DFT results

HSE06+TS gives ZrTaS4 (P2/m) (scheme: MBD-FI, parts: layers) an exfoliation energy per unit area (HSE06+TS-vdW) of 35.1 meV Å⁻².
HSE06+TS (on r2SCAN+rVV10's structures) gives monoclinic H4N2TeZn (P2_1) (scheme: MBD-FI, parts: layers) an exfoliation energy per unit area (HSE06+TS-vdW) of 26.5 meV Å⁻².
HSE06+TS (on r2SCAN+rVV10's structures) gives trigonal Nb2NiSe4 (P-3m1) (scheme: MBD-FI, parts: layers) an exfoliation energy per unit area (HSE06+TS-vdW) of 40.1 meV Å⁻².
HSE06+TS (on r2SCAN+rVV10's structures, with its gain from restacking) gives MnSb2Se4 (R-3m) (scheme: MBD-FI, parts: layers) an exfoliation energy per unit area (HSE06+TS-vdW) of 16.98 meV Å⁻².
HSE06+TS predicts that rhombohedral O3Sn2 (R-3) (scheme: MBD-FI, parts: layers) has an exfoliation energy per unit area (HSE06+TS-vdW) of 17.0 meV Å⁻².
HSE06+TS (on r2SCAN+D4's structures) predicts that tetradymite (Bi2STe2) (scheme: MBD-FI, parts: layers) has an exfoliation energy per unit area (HSE06+TS-vdW) of 15.7 meV Å⁻².
HSE06+TS (on r2SCAN+rVV10's structures) predicts that monoclinic Cr2O8Pt (C2/m) (scheme: MBD-FI, parts: layers) has an exfoliation energy per unit area (HSE06+TS-vdW) of 20.2 meV Å⁻².
HSE06+TS (on r2SCAN+rVV10's structures) predicts that trigonal Al2CS (P-3m1) (scheme: MBD-FI, parts: layers) has an exfoliation energy per unit area (HSE06+TS-vdW) of 29.6 meV Å⁻².
HSE06+TS (on r2SCAN+rVV10's structures) gives 1T-Se2V (scheme: MBD-FI, parts: layers) an exfoliation energy per unit area (HSE06+TS-vdW) of 31.14 meV Å⁻².
HSE06+TS (on r2SCAN+rVV10's structures) predicts that moncheite (PtTe2) (scheme: MBD-FI, parts: layers) has an exfoliation energy per unit area (HSE06+TS-vdW) of 31.74 meV Å⁻².
HSE06+TS gives hexagonal NbTe2 (P-6m2) (scheme: MBD-FI, parts: layers) an exfoliation energy per unit area (HSE06+TS-vdW) of 37.93 meV Å⁻².
HSE06+TS (on r2SCAN+rVV10's structures) predicts that orthorhombic O7STe2 (Pmn2_1) (scheme: MBD, parts: layers) has an exfoliation energy per unit area (HSE06+TS-vdW) of 40.5 meV Å⁻².